## HfS$_{2}$Se$_{2}$Ta (space group No. 187), on the lattice of TaMoS2Se2
rev-vdW-DF2 results
calculated band gap: 0.0 eV

## AsCa$_{4}$O$_{3}$Rb (space group No. 187), on the lattice of KCa4AsO3
PBE0@PBE results
calculated band gap: 2.9 eV

## In$_{4}$Te (space group No. 114)
PBEsol results
calculated band gap: 0.0 eV

## PtSSe$_{3}$Sn (space group No. 6)
r²SCAN+D3(BJ) results
calculated band gap: 0.6 eV

## MoSe$_{7}$TeW$_{3}$ (space group No. 156), +3% uniaxial strain along [1-100], other dimensions held
r2SCAN results
calculated band gap: 0.6 eV

## AlGaN2 (space group P-6m2)
PBEsol+D3(BJ) results
calculated band gap: 1.6 eV

## cubic perovskite BaO$_{3}$Ru, at 4 GPa
r2SCAN results
calculated band gap: 0.0 eV

## As$_{2}$STe$_{2}$, free-standing 2D crystal
PBE results
calculated band gap: 0.7 eV

## BrISn (space group No. 156)
rev-vdW-DF2 results
calculated band gap: 1.8 eV

## lonsdaleite (C)
HSEsol results
calculated band gap: 4.3 eV
experiment: C (diamond, Fd-3m): band gap = 5.6 eV (0 K)

## Cd$_{2}$S$_{3}$SeZn$_{2}$ (space group No. 156)
GW (G₀W₀@PBE) results
calculated band gap: 1.9 eV

## CoFe$_{2}$MnPd$_{2}$ (space group No. 10), on the lattice of MnFe2CoNi2
PBE results
calculated band gap: 0.0 eV

## AlBN$_{2}$ (space group No. 187), at 4 GPa
HSE06@PBE results
calculated band gap: 3.5 eV

## MgTe$_{2}$Zn (space group No. 156), +1.2% biaxial strain in the (0001) plane
PBEsol results
calculated band gap: 1.3 eV

## alpha-CaH$_{2}$
HSE06@PBE results
calculated band gap: 4.2 eV

## HfO$_{8}$SiSn$_{2}$ (space group No. 47), +1% biaxial strain in the (001) plane
HSE06@PBE results
calculated band gap: 3.4 eV